Calculated properties

Crystal, Space group, System, Functional, Change in cell volume [%]
CdSbAlS4, I-4, at 1.5 GPa, PBEsol, -4.756
Al2InSb3, P3m1, at 3 GPa, PBEsol, -5.200
Fe3O6S, R3, at 15 GPa, r2SCAN, -16.10
SbTe3, R3m, at 8 GPa, PBEsol, -13.37
C2Ge2PbSi3, P3m1, at 4 GPa, rev-vdW-DF2, -4.539
BiCsF4, R-3m, at 1.5 GPa, r2SCAN, -2.772
AlAs2CuLi2, R3m, at 5 GPa, PBEsol, -6.636
Ba2O6TiZr, P4/mmm, at 4 GPa, LDA, -2.076
GeO8Sn3, I-42m, at 5 GPa, PBEsol, -2.559
MoS4W, P-6m2, at 6 GPa, PBE+D3(BJ), -7.701
AgAlCu, P3m1, at 3 GPa, r2SCAN, -2.388
rhombohedral perovskite AlBiO3, -, at 2.5 GPa, PBEsol, -1.736
Pd4GeTi, P-6m2, at 6 GPa, PBEsol, -2.955
F2Na5P, P4/mmm, at 12 GPa, r²SCAN+D3(BJ), -26.11
Ba2O9SnSrZr2, P3m1, at 12 GPa, PBE, -6.744
HfO6Pb2Ti, P4mm, at 5 GPa, PBE, -4.290
C6GeSi3, R3m, at 0.5 GPa, rev-vdW-DF2, -0.480
C4Ge2Si3Sn3, P3m1, at 20 GPa, PBE, -14.40
ZrWO2, P-6, at 8 GPa, PBE, -3.443
YNdO3, P3m1, at 4 GPa, PBE, -3.004
BiF6K2Na, P4/mmm, at 6 GPa, PBEsol, -11.74
Cd2SnGeO6, R3, at 16 GPa, PBE, -8.121
BiLi2NbSe6, R-3, at 6 GPa, PBEsol, -10.30
GeHfO8Zr2, P-4m2, at 16 GPa, PBEsol, -7.062